First-principles data

beta-Si3N4, substitutional In impurity at the Si site (InSi), 1E20 defects/cm3 of charge -3, In shifted off its lattice site (interstitial-like, adjacent vacancy), phonon scattering by carriers not included; PBEsol (partly with r2SCAN force constants) + T-matrix and Boltzmann transport (remark: the same calculation in r2SCAN missed its lab check on dopants that give free carriers; the defect's scattering is probably a little low; this method makes the pure crystal's conductivity far too high); mean phonon-defect scattering rate (2 THz) 7.8 ns⁻¹; mean phonon-defect scattering rate (3 THz) 180 ns⁻¹; mean phonon-defect scattering rate (4 THz) 85 ns⁻¹; mean phonon-defect scattering rate (6 THz) 180 ns⁻¹; mean phonon-defect scattering rate (8 THz) 240 ns⁻¹; mean phonon-defect scattering rate (12 THz) 210 ns⁻¹
cubic BAs, substitutional Sb impurity at the B site (SbB), 1×10²⁰ cm⁻³ of defects in the +2 charge state, neglecting phonon-carrier scattering; HSE06 (partly with r2SCAN force constants) + T-matrix and Boltzmann transport (remark: the same calculation in r2SCAN missed its lab check on dopants that give free carriers; from a small supercell, whose images affect the defect strongly); lattice thermal conductivity at 300 K (with only the defect's mass change) 153 W/(m K); lattice thermal conductivity at 300 K (with only the defect's force-constant change) 212 W/(m K)
dissociative ionization of gas-phase NiFCl by electron impact to give NiF⁺ + Cl + 2e⁻; PBE0-D3(BJ)//ωB97X-D3(BJ) (remark: not checked against measurements); thermochemical threshold energy at 0 K 13.39 eV
wurtzite AlN (P6_3mc), Zn–H complex (Zn_Al–H_i), charge 0, C3v symmetry, local vibrational mode: the only one, mainly a stretch of N-H; r2SCAN; harmonic wavenumber 3492 cm-1; harmonic wavenumber (D in place of the defect's H) 2537 cm-1; harmonic wavenumber (¹⁵N in place of ¹⁴N at an N 1.01 Å from the defect's H) 3485 cm-1
gas-phase reaction Nb(O)Et3 → Nb(O)Et2 + Et; ωB97M-V//PBE0-D3(BJ) (remark: not checked against measurements); bond dissociation enthalpy at 298 K 254.8 kJ/mol; Gibbs energy of reaction at 298 K and 1 bar 208 kJ/mol; Gibbs energy of reaction at 500 K and 1 bar 173 kJ/mol; Gibbs energy of reaction at 700 K and 1 bar 139 kJ/mol
amorphous indium gallium zinc oxide with an atomic ratio of In:Ga:Zn = 10:1:1, O atom (bonded to 3 In and 1 Ga; 3.90 Å from the defect) at an O vacancy holding two H (charge +2; as one H on metal and a hydroxyl; the missing O was bonded to 3 In and 1 Zn; nearest metals In at 1.9 Å, In at 2.3 Å, Zn at 2.6 Å, In at 2.8 Å and In at 3.4 Å); HSE06 on r2SCAN geometries (remark: such values missed their lab check; a learned potential made the glass); quadrupole coupling C_Q of ¹⁷O -3.13 MHz
Al(CH3CH(CH2)CH3)3Cl* + Ta(CH3)3Cl* → Al(CH3CH(CH2)CH3)2Cl* + Ta(CH3CH(CH2)CH3)(CH3)3Cl* on the Al-terminated Al3Ta(110) surface; harmonic transition-state theory on rev-vdW-DF2 (remark: this method missed its lab check on barriers; a pose with a barely broken bond is lower); log10 of the backward rate constant in s⁻¹ (300 °C, per site at unit coverages) -3.2
OH-terminated amorphous SiO2 (4.1 OH nm⁻²), Si2Cl6 adsorbed on a full inhibitor layer of (dimethylamino)trimethylsilane (bound by SiMe3(NMe2) + H* → SiC3H9* + C2H7N; 2.8 per nm²), less one molecule per cell,, 1.45 nm² supercell, gas pressure 10 Pa; transition-state theory on HSE06-D3(BJ)//r2SCAN+rVV10 (remark: not checked against measurements; one patch of a glass that a learned potential made; the slab has a lower form; with estimated vibrations); log10 of the equilibrium fractional coverage by the intact molecule, ignoring reactions (400 °C) -8.7
F at the Ir/TiN coincidence phase boundary with (111) planes facing each other and N-terminated TiN, area per solute 1.02 nm², supercell with 16:13 surface cells, rotation angle 13.9°, in-plane strains in TiN of 0.8% and 0.8%; RPBE (remark: the same calculation in r2SCAN missed its lab check; an idealized interface, with no sites tried inside the TiN); Rice-Wang change in the work of separation per solute atom (negative if embrittling) (solute on the TiN fracture surface) -2.42 eV
surface-bound AlH(CH3)Cl on aluminum-terminated θ-CuAl2(001); detailed balance with unit sticking on rev-vdW-DF2 (remark: this method missed its lab check on binding energies); log10 of the desorption rate constant in s⁻¹ (200 °C) -0.3; log10 of the desorption rate constant in s⁻¹ (300 °C) 2.7; log10 of the desorption rate constant in s⁻¹ (400 °C) 4.8
reaction of [Co(H2O)6]²⁺ with CN⁻ in water to give [Co(CN)(H2O)5]⁺ and H2O, ligand, in any protonation state: cyanide; r2SCAN-D4/SMD//B3LYP-D4 with 12 explicit outer waters (remark: the same calculation in ωB97M-V/SMD missed its lab check; the method's mean absolute error on like measurements is 1.9 log units); log10 of the binding constant at 25 °C 10.0
(2×2)-O/Ru(0001) (0.25 ML, hcp hollow), Si atom (bonded to F and 3 C) of intact adsorbed SiMe3F, adsorption density 0.99 nm⁻²; r2SCAN on r2SCAN+rVV10 geometries; Bader charge of Si (ground state) 2.90 e
α-Al2O3 (R-3c), Mg–H complex (Mg_Al–H_i), charge -1, spin 1/2, about C3 symmetry, nucleus: Al with 6 O at 1.88 to 1.97 Å and 1 H at 1.91 Å, 1.91 Å from the atom with the most spin; HSE06 (remark: this charge is never the stable one; the isotropic part lacks core polarization); isotropic ²⁷Al hyperfine coupling a -29.1 MHz; axial ²⁷Al hyperfine coupling b (A∥ = a + 2b) 3.19 MHz
thermal ALD of Ir on Ir(111) from IrH(CO)4, then (CH3)2NNH2, doses: 10 Pa for 2 s then 100 Pa for 10 s, with 5 s purges; a mean-field microkinetic model on r2SCAN+rVV10//rev-vdW-DF2 (worse than guessing on published processes) (remark: this model missed its lab check; the model has no sink for the precursor's carbon, so any that stays limits growth; unlimited, CVD-like growth from an endless supply of gas, with solid C favoured; not yet steady); net Ir growth per cycle (100 °C) 0.67 atoms/nm²
monoclinic HfO2 (P21/c), C on O's site next to a vacancy of O, charge +1, spin 1/2, on the O site with 4 Hf at a mean 2.20 Å and the O site with 3 Hf at a mean 2.08 Å, about C1 symmetry; PBEsol on HSE06 geometries (remark: this charge is never the stable one); net spin on all the C atoms 0.62 electrons; net spin on all the Hf atoms 0.12 electrons; net spin on all the O atoms 0.26 electrons
layer of atomic H on the Si-terminated tetragonal WSi2(112) surface, 9.7 at./nm² of H; r2SCAN+rVV10 on rescaled rev-vdW-DF2 geometries (remark: the same calculation in rev-vdW-DF2 missed its lab check on pure metals); mean adsorption energy per H atom (H taken from gaseous ½ H2, negative if exothermic) -0.51 eV
the aqueous cleavage of the Si-F bond of Si(OH)F2-F by water, 3 further explicit waters, in pure water, associative path; LC-ωPBE-D3(BJ)/SMD//B3LYP-D4 (remark: this method missed its lab check); Gibbs energy barrier at 25 °C (largest rise from the reactants or any minimum reached first) 31.9 kJ/mol; log10 of the Eyring rate per bond in s⁻¹ (25 °C, in pure water) 7.2
gaseous Rh(MeCp)(CO), name: carbonyl(methylcyclopentadienyl)rhodium; B2GP-PLYP-D3(BJ)//ωB97X-D3(BJ) (remark: not checked against measurements; a ground state's spin is unsure); vertical ionization energy 6.89 eV; adiabatic ionization energy 6.75 eV; vertical electron affinity 1.24 eV; adiabatic electron affinity 1.53 eV
Cl-terminated Si(100)-(2×1) (one Cl per dimer atom), one impact of a neutral 50 eV Ar atom, incident at 75° from the normal, on a line that passes 0.97 Å from Cl 1.9 Å above the top and 0.70 Å from Cl 1.9 Å above the top, slab at 0 K, depths below the host's highest atom, negative above it; r2SCAN molecular dynamics (remark: one trajectory, not a mean); distance from the projectile to its nearest atom (at 0.8 fs) 3.72 Å; distance from the projectile to its nearest atom (at 5 fs) 3.42 Å; distance from the projectile to its nearest atom (at 9.2 fs) 3.21 Å; distance from the projectile to its nearest atom (at 13.4 fs) 3.14 Å; distance from the projectile to its nearest atom (at 17.6 fs) 3.19 Å; distance from the projectile to its nearest atom (at 21.7 fs) 3.16 Å
the reaction cyclo[CH2CH2CH2CH2CH2]* → cyclo[CH2CH2CH2CH2CH]* + H* on Mo/N-terminated β-Mo2N(001); harmonic transition-state theory on RPBE//rev-vdW-DF2 (remark: the reactant is unbound in this method, so this means little); log10 of the forward rate constant in s⁻¹ (200 °C) 4.3; log10 of the forward rate constant in s⁻¹ (300 °C) 5.8; log10 of the forward rate constant in s⁻¹ (400 °C) 6.8
BiI3-type VI3; r2SCAN+rVV10//rev-vdW-DF2 (remark: not checked against measurements; open d shells are described poorly without a U); energy of formation (from solid V and I₂ gas) -1.0 eV/atom
zincblende GaN with 25% Lu cation substitution, zero pressure, one Ga36Lu12N48 SQS; LDA (remark: not checked against measurements); energy relative to the wurtzite phase 57.4 meV per formula unit
TS geometry for migration of atomic nitrogen into the NiSi2(111) surface terminated by Si, N coverage 2.0 × 10¹⁴ cm⁻², lowest-energy adsorption site ↔ lowest-energy subsurface site no deeper than 2.58 Å; rev-vdW-DF2; vibrational frequency of N in the fixed host (lower of two modes across the path) 522 cm⁻¹; vibrational frequency of N in the fixed host (higher of two modes across the path) 738 cm⁻¹
N on O's site in amorphous In-Ga oxide (In:Ga = 1:1), at an O site originally bonded to Ga at 1.82 Å, Ga at 2.01 Å, In at 2.16 Å, In at 2.20 Å; r2SCAN (remark: a learned potential made the glass; not checked against measurements, and a related check on crystals missed; a single hole may be bound too weakly; one site in one model; includes a lasting rearrangement of the glass); effective correlation energy U -0.96 eV